1. AgAsO2 (C2), (001) surface, 6.3 Å film: DFT (PBE) E_vac − E_VBM 5.04 eV